DFT results

HISS run on La9ScSn2 (space group P4/mmm), Ga substituting for Sn, 1 in 4 finished: DOS near EF (about ±0.4 eV) = 1.047 states/eV per atom
GGA-PBEsol run on V5Mo4 (space group I4/mmm, tetragonal), neutral point defect Mo_{V} (next to 4 Mo and 4 V), supercell size: 27 atoms finished: DOS near EF (about ±0.4 eV) = 0.824 states/eV per atom
r2SCAN meta-GGA run on AlB2-type ZrB2 (space group P6/mmm) finished: DOS near EF (about ±0.4 eV) = 0.104 states/eV per atom
r2SCAN+SOC run on Zr3TaC2N2 (space group R-3m), neutral N-on-C antisite, 32-atom cell finished: DOS near EF (about ±0.4 eV) = 0.290 states/eV per atom
HSE06 hybrid DFT run on W2TiVO8 (space group Imm2, orthorhombic), neutral point defect O_{i}, supercell size: 36 atoms finished: DOS near EF (about ±0.4 eV) = 0.090 states/eV per atom, spin polarisation in the vicinity of the Fermi level = 16.94 %, cell spin magnetic moment = 6.599 Bohr magnetons, largest on-site spin moment = 1.659 Bohr magnetons
r2SCAN meta-GGA run on HfRh6SiP3 (space group P-6, hexagonal), point defect C_{P}, doped with 11.1% carbon finished: DOS near EF (about ±0.4 eV) = 0.423 states/eV per atom
r2SCAN meta-GGA run on Co7Rh (space group Imm2, orthorhombic) finished: DOS near EF (about ±0.4 eV) = 0.846 states/eV per atom, spin polarisation in the vicinity of the Fermi level = -65.97 %, largest on-site spin moment = 1.941 Bohr magnetons
HSE06 hybrid DFT run on Nb2WSi3C6 (space group P3m1), neutral Nb-on-W antisite, 48-atom cell finished: DOS near EF (about ±0.4 eV) = 0.182 states/eV per atom
DFT-LDA run on CaAg6Al6 (space group C2/m, monoclinic), neutral point defect V_{Ag} (site 2 of 3), supercell size: 26 atoms finished: DOS near EF (about ±0.4 eV) = 0.306 states/eV per atom
DFT-LDA run on Co2ZrSi2 (space group I4/mmm, tetragonal), point defect In_{Co}, doped with 10% indium finished: DOS near EF (about ±0.4 eV) = 0.603 states/eV per atom
HSE06 hybrid DFT run on BaCuSi (space group P2_13, cubic), neutral point defect Si_{Cu}, supercell size: 24 atoms finished: DOS near EF (about ±0.4 eV) = 0.447 states/eV per atom
r2SCAN+D3(BJ)-ATM+SOC run on LuPtSn (space group P31m, trigonal), neutral point defect Sn_{Pt} (next to 3 Lu and 6 Sn), supercell size: 27 atoms finished: DOS near EF (about ±0.4 eV) = 0.293 states/eV per atom
GGA-PBEsol run on Sc3MnC3 (space group Cmcm, orthorhombic) finished: DOS near EF (about ±0.4 eV) = 0.544 states/eV per atom, polycrystalline shear modulus in the Voigt-Reuss-Hill approximation = 81.54 GPa, Hill Young's modulus EH = 207.7 GPa, isotropic Poisson ratio (VRH) = 0.273, polycrystalline longitudinal sound velocity = 7.875 km s⁻¹, polycrystalline shear wave velocity = 4.398 km s⁻¹
SCAN+rVV10 run on WTi2IrO8 (space group Cmm2, orthorhombic), neutral point defect V_{O} (site 3 of 4), supercell size: 24 atoms finished: DOS near EF (about ±0.4 eV) = 0.098 states/eV per atom
GGA-PBEsol run on HfTiMoCo (space group F-43m), neutral Ti vacancy, 32-atom cell finished: DOS near EF (about ±0.4 eV) = 1.072 states/eV per atom, spin polarisation in the vicinity of the Fermi level = -2.31 %, cell spin magnetic moment = 0.815 Bohr magnetons, largest on-site spin moment = 0.076 Bohr magnetons
HSE06 hybrid DFT run on Sr2AuGe3 (space group Fmmm, orthorhombic), point defect Cd_{Au}, substituted fraction x = 1/4 finished: DOS near EF (about ±0.4 eV) = 0.206 states/eV per atom